First-principles data

ScMg5Pd6 (P2/m) / DFT-r2SCAN / CIE L* 82 / a* 0.00 / colour coordinate b* 9 / chroma C* 9